Simulation summary

Calculations on Ga4AlP3As2 in R3m with DFT-PBEsol yield an effective mass of electrons of 0.10 m_0.
Calculations on rhombohedral FeFrF6 in R-3m, #166 with r²SCAN+rVV10 (remark: doubtful) yield a directional harmonic mean hole mass ⟨1/mh*⟩⁻¹ of 5.370 m_0.
With PET-OMat-S (machine-learned potential), we obtain for Mg8SeTe7 in P3m1 a lowest Γ-point phonon frequency excluding acoustic modes (imaginary reported as negative) of 18.31 cm⁻¹.
With PET-MAD-S 1.6 (machine-learned potential), we obtain for orthorhombic SnSSe in I212121, #24 a mean κ_lat (T = 300 K) of 2.034 W/mK and an average lattice thermal conductivity of the isotopically pure crystal at 300 K of 2.073 W/mK.